Simulation summary

rev-vdW-DF2 predicts that ordered ReSe₀.₇₅Te₁.₂₅ (#156) has a density of 9.429 g/cm³, a mean distance to the nearest neighbour of 2.618 Å, a lattice constant a of 3.553 Å, a lattice constant c of 26.10 Å and a mean distance from the Re site to its 6 nearest neighbours of 2.639 Å.

DFT-PBEsol gives RuIr (#123) (+0.75% shear strain between [001] and [110]) a lowest optical phonon at the zone centre (negative if imaginary) of 155.1 cm⁻¹.

DFT (LDA) gives Sn₂OF₂ (#12) a hole mass (harmonic mean over directions) of 0.639 m_e.

DFT-PBE gives ordered Ge₀.₅Sn₀.₅S₀.₅Se₀.₅ (#160) a computed band gap of 0.2 eV.

rev-vdW-DF2 gives WMoSTe3 (P3m1) (+1.2% biaxial strain in the (0001) plane) (remark: doubtful: the gap is so narrow that the bands may be crossed or inverted) a computed band gap of 0.1 eV.

DFT (r2SCAN) gives alpha-quartz SiO2 (P3221) a computed band gap of 6.6 eV. In experiments on it, the band gap is 9.0 eV (quartz, approximate).

PET-OMAD-S+D3(BJ) (machine-learned potential) predicts that ordered MoS₁.₅Se₀.₅ (#156) (remark: without LO-TO splitting) has a highest zone-center phonon frequency of 460 cm⁻¹.

DFT-PBEsol gives Ba₂ZrMoO₆ (#225) (-1.2% uniaxial strain along [111]) a volume of 14 Å³ per atom.

SevenNet-l3i5 (machine-learned potential) gives KSn₂AsBr₂ (#187) an elastic constant C44 of 0.31 GPa, a Poisson's ratio (Hill average) of 0.442, a longitudinal speed of sound in a polycrystal of 2.509 km/s, a transverse speed of sound in a polycrystal of 0.810 km/s and an elastic Debye temperature of 85.88 K.

DFT-PBE predicts that L12 PtCu₃ (at 2.5 GPa) has a lattice constant a of 3.712 Å, a density of 12.53 g/cm³, a mean distance to the nearest neighbour of 2.625 Å, a shortest distance from Pt to its first shell of neighbours of 2.625 Å, a longest distance from Pt to its first shell of neighbours of 2.625 Å and a change in volume of -1.433 %. Experiment gives PtCu3 (cubic, Pm-3m) at ambient pressure a = 3.717 Å.

PET-OMat-S (machine-learned potential) predicts that ZnSnN₂ (#156) has a volume of 14 Å³ per atom.

PBE+D3(BJ) predicts that SnSeTe (P3m1) has a density of 6.636 g/cm³, a mean distance to the nearest neighbour of 2.892 Å, a lattice constant a of 4.117 Å, a lattice constant c of 5.545 Å and a mean distance from the Sn site to its 6 nearest neighbours of 2.912 Å.